Ni on Al's site in α-Al2O3 in R-3c (net spin 0 μB at charge +1 and 1 μB at charge 0) was studied in DD-r2SCAN (remark: a lower electronic state was found; such barriers missed their lab check, and real ones can be far lower), where its height of the crossing point above the initial-state minimum in the configuration coordinate diagram, hole capture at q = 0 equals 0.09 eV and its activation barrier for capture of a hole at charge 0, Marcus model equals 0.07 eV. Within DD-r2SCAN, interstitial Ru in zinc-blende GaAs in F-43m (net spin 1 μB at charge +1 and 2 μB at charge 0) (remark: the carrier changes its orbital on the way; such barriers missed their lab check, and real ones can be far lower) is found to have a height of the crossing point above the initial-state minimum in the configuration coordinate diagram, electron capture at q = +1 of 0.94 eV, a Marcus barrier height for electron trapping at the defect with charge +1 of 0.67 eV and an activation barrier for capture of a hole at charge 0, Marcus model of 0.17 eV. Within DD-r2SCAN, a defect pair of a C monovacancy and Al on the Si site in 4H-carborundum in P63mc (h site of Si, k site of C, net magnetization 0 μB in the -1 charge state and 1 μB in the -2 charge state, -1 charge state in a metastable structure) (remark: the spin is unsure; a lower electronic state was found; such barriers missed their lab check, and real ones can be far lower) is found to have a height of the crossing point above the initial-state minimum in the configuration coordinate diagram, electron capture at q = -1 of 0.02 eV and a Marcus barrier height for electron trapping at the defect with charge -1 of 0.01 eV. Mn on the Ti site in anatase titania (overall spin moment 4 μB when the defect charge is -1, 5 μB when it is -2) was studied in HISS (remark: the carrier changes its orbital on the way; such barriers missed their lab check, and real ones can be far lower), where its height of the crossing point above the initial-state minimum in the configuration coordinate diagram, electron capture at q = -1 equals 0.07 eV and its Marcus barrier height for electron trapping at the defect with charge -1 equals 0.05 eV.